Simulation summary

Task: estimate the r2SCAN+rVV10 shifted to the HSE06 gap result for PbPtO4 [C2/m].
Answer: refractive index at long wavelengths 2.75, electronic permittivity 7.56, refractive index at 589 nm 3.03, birefringence at long wavelengths 0.736, birefringence at 589 nm 0.981 and onset of direct absorption at 1 per μm 2.58 eV

Q: What does r2SCAN give for tetragonal WPd3Cu2 [P4/mmm, #123]?
A: The bulk modulus is 200 GPa.